Calculated properties

When HfTi5N6 (C2/m) (-0.8% uniaxial strain along [100]) is calculated with GGA-PBEsol, the maximum first-shell bond length around nitrogen is 2.178 Å and the average lateral strain is 0.193 %.
When Hf<sub>2</sub>Zr<sub>3</sub>Ti<sub>3</sub>N<sub>8</sub> (P2/m) (-4.5% biaxial strain in the (001) plane) is calculated with GGA-PBEsol, the maximum first-shell bond length around nitrogen is 2.339 Å and the (001) out-of-plane strain is 1.806 %.
When Hf<sub>2</sub>TiCN<sub>2</sub> (Imm2) (+2.25% biaxial strain in the (001) plane) is calculated with r²SCAN, the maximum first-shell bond length around nitrogen is 2.296 Å and the (001) out-of-plane strain is -1.150 %.
When Sn<sub>2</sub>GeSi<sub>3</sub>N<sub>8</sub> (Pm) (-1% biaxial strain in the (010) plane) is calculated with GGA-PBE, the maximum first-shell bond length around nitrogen is 2.065 Å and the (010) out-of-plane strain is 0.369 %.